DFT results

IrAl₂O₆ [P321] by r2SCAN+rVV10 → density 6.74 g cm⁻³, energy of cohesion 5.72 eV/atom
βII-MnLi₂SiO₄ by r2SCAN+U → density 3.19 g cm⁻³, energy above the convex hull of competing phases -29 meV per atom
Sr₂Si₃ [Cmcm] by r2SCAN meta-GGA → density 3.50 g cm⁻³, energy above the convex hull of competing phases 22 meV per atom, energy of cohesion 3.97 eV/atom, electronic density of states at the Fermi level N(E_F) 0.42 per eV per atom; vs measured: Sr2Si3 (phase not stated): density 3.197 g/cm³ (X-ray)
zircon-type VSmO₄ by r2SCAN meta-GGA → density 5.22 g cm⁻³, energy above the convex hull of competing phases -237 meV per atom
CuPdSc₂ [P4/mmm] by r2SCAN meta-GGA → density 6.20 g cm⁻³, energy above the convex hull of competing phases 2 meV per atom, energy of cohesion 4.60 eV/atom, electronic density of states at the Fermi level N(E_F) 0.69 per eV per atom
RbGe3As3 [Pnma] by r2SCAN meta-GGA → density 4.52 g cm⁻³, energy above the convex hull of competing phases -9 meV per atom, energy of cohesion 3.26 eV/atom
Sc₁₂Cu₁₁Sr₁₂LiSe₃₆ [Imm2] by r2SCAN meta-GGA → density 5.21 g cm⁻³, energy above the convex hull of competing phases 4 meV per atom, energy of cohesion 4.57 eV/atom
orthorhombic GaAgS₂ by r2SCAN meta-GGA → density 4.64 g cm⁻³, energy above the convex hull of competing phases -68 meV per atom, energy of cohesion 3.52 eV/atom; vs measured: GaAgS2 (chalcopyrite, I-42d): density 4.72 g/cm³ (X-ray)
HgMg₃S₄ [P4̄3m] by r2SCAN+rVV10 → density 3.59 g cm⁻³, energy above the convex hull of competing phases 57 meV per atom, energy of cohesion 3.59 eV/atom
K2Se2O7 [C2/c] by r2SCAN+rVV10 → density 3.30 g cm⁻³, energy above the convex hull of competing phases -29 meV per atom, energy of cohesion 3.73 eV/atom
Sr₃TeO₆ [R3̄] by r2SCAN meta-GGA → density 4.99 g cm⁻³, energy of cohesion 4.99 eV/atom
K₂Cs [P6₃/mmc] by r2SCAN+rVV10 → density 1.30 g cm⁻³, energy of cohesion 0.88 eV/atom
LiSr8Mn15Sb16 [Cm] by r2SCAN+rVV10 → density 5.20 g cm⁻³, energy above the convex hull of competing phases 5 meV per atom, energy of cohesion 3.52 eV/atom, electronic density of states at the Fermi level N(E_F) 0.14 per eV per atom
Pd₆Fe [R3̄m] by r2SCAN meta-GGA → density 11.11 g cm⁻³, energy above the convex hull of competing phases 92 meV per atom, energy of cohesion 4.20 eV/atom, electronic density of states at the Fermi level N(E_F) 0.71 per eV per atom
PdCa₃Sb₂ [Pnma] by r2SCAN+rVV10 → density 4.74 g cm⁻³, energy above the convex hull of competing phases -23 meV per atom, energy of cohesion 3.91 eV/atom
Ba2CuWO6 [I4/mmm] by r2SCAN meta-GGA → density 7.61 g cm⁻³, energy above the convex hull of competing phases 12 meV per atom, energy of cohesion 5.80 eV/atom
WTaAgO₆ [R3] by r2SCAN+U → density 8.14 g cm⁻³, energy above the convex hull of competing phases 25 meV per atom
Sn₂CuCoZr₂ [P4̄m2] by r2SCAN meta-GGA → density 7.75 g cm⁻³, energy above the convex hull of competing phases -79 meV per atom, energy of cohesion 4.95 eV/atom
AuCs₂Br₅ [P4/mmm] by r2SCAN+rVV10 → density 4.85 g cm⁻³, energy above the convex hull of competing phases 43 meV per atom, energy of cohesion 2.74 eV/atom, electronic density of states at the Fermi level N(E_F) 0.31 per eV per atom
Ba2FeUO6 [I4/mmm] by r2SCAN+U → density 7.35 g cm⁻³, energy above the convex hull of competing phases 22 meV per atom
Bi₂GaBa [Cccm] by r2SCAN+rVV10 → density 7.99 g cm⁻³, energy above the convex hull of competing phases 89 meV per atom, energy of cohesion 3.14 eV/atom, electronic density of states at the Fermi level N(E_F) 0.43 per eV per atom
VCr2Si6 [C222] by r2SCAN meta-GGA → density 5.01 g cm⁻³, energy above the convex hull of competing phases 25 meV per atom, energy of cohesion 4.71 eV/atom, electronic density of states at the Fermi level N(E_F) 0.25 per eV per atom
InHf₂₄Si₁₅ [Imm2] by r2SCAN meta-GGA → density 11.01 g cm⁻³, energy above the convex hull of competing phases 27 meV per atom, energy of cohesion 6.41 eV/atom, electronic density of states at the Fermi level N(E_F) 0.63 per eV per atom
AgAsO₃ [C2/c] by r2SCAN meta-GGA → density 5.36 g cm⁻³, energy above the convex hull of competing phases 39 meV per atom, energy of cohesion 3.80 eV/atom
Lu₂BaO₄ [Cmcm] by r2SCAN meta-GGA → density 8.72 g cm⁻³, energy above the convex hull of competing phases 45 meV per atom, energy of cohesion 6.68 eV/atom
MoO(PO4) [Cc] by r2SCAN+U → density 3.96 g cm⁻³, energy above the convex hull of competing phases 6 meV per atom; vs measured: MoO(PO4) (P4/n): density 4.06 g/cm³ (single crystal, directly measured density)
NbHfO₄ [I4₁md] by r2SCAN meta-GGA → density 7.54 g cm⁻³, energy above the convex hull of competing phases 87 meV per atom, energy of cohesion 7.24 eV/atom
Al₂CS [I4̄2d] by r2SCAN meta-GGA → density 2.68 g cm⁻³, energy above the convex hull of competing phases -21 meV per atom, energy of cohesion 5.16 eV/atom
AgZn2InS4 [I-42m] by r2SCAN meta-GGA → density 4.56 g cm⁻³, energy above the convex hull of competing phases 18 meV per atom, energy of cohesion 3.25 eV/atom
Hf₃InN₂ [P6₃/mmc] by DFT-LDA → density 13.10 g cm⁻³, energy above the convex hull of competing phases 29 meV per atom, electronic density of states at the Fermi level N(E_F) 0.46 per eV per atom
Eu₄H₉ [I4/mmm] by r2SCAN meta-GGA → density 6.01 g cm⁻³, energy above the convex hull of competing phases -2 meV per atom, energy of cohesion 2.92 eV/atom, electronic density of states at the Fermi level N(E_F) 0.77 per eV per atom
IrSi₆₄ [R3̄m] by revTPSS → density 2.55 g cm⁻³, electronic density of states at the Fermi level N(E_F) 0.14 per eV per atom